Within harmonic transition-state theory on rev-vdW-DF2, the reaction Ir(EtCp)(cod)* → Ir(cyclo[CCH2CH2CHCHCH2CH2CH])(EtCp)* + H* on Ir(111) precovered with 3.7 CO per nm² (1.61 nm² cell, cod: 1,5-cyclooctadiene) (remark: this method missed its lab check on clean surfaces' barriers; may be too fast, as any rise to the separated fragments isn't counted) is found to have a log10(kf/s⁻¹) at 200 °C of 8.9, a log10(kf/s⁻¹) at 300 °C of 9.6 and a log10(kf/s⁻¹) at 400 °C of 10.2.